## PtSiTi (Pnma), (112)-oriented surface
r2SCAN results
workfunction: 4.63 eV

## SrV4O10 (P-1)
r²SCAN+U results
remark: the magnetic order is undecided
site magnetic moment (max.): 0.66 Bohr magnetons
Js: 0.12 T
ferromagnetic stabilization energy relative to the lowest competing magnetic order: 0.0 meV per magnetic atom

## Ca5Bi2Se2S6 (P-3m1)
r²SCAN+rVV10 results
D_calc: 4.35 g/cm³
energy above the convex hull of competing phases: 10 meV per atom
cohesive energy: 4.46 eV per atom

## YMnAl (Imma), (121) surface
r2SCAN results
workfunction: 3.48 eV